formula & space group & case & functional & result \\
\hline
(101)-oriented AgSn4 surface & P4/nbm & 4.4 Å film & DFT (PBEsol) & γ_surf 0.54 J m⁻² \\
AgPd4 & R-3m & - & DFT (PBEsol) & cell volume per atom 14.9 A^3/atom \\
(001)-oriented CuIrS2 surface & C2/m & 12.2 Å film & r2SCAN meta-GGA & γ_surf 0.84 J m⁻² \\
LaNi4Si & Cmmm & Hf dopant on a La site, 1 in 6 & r2SCAN meta-GGA & ΔE_sub -0.09 eV \\